Simulation summary

Ta2SiO7 (space group P21, #4)
functional: r²SCAN+rVV10
V/N: 13.2 A^3/atom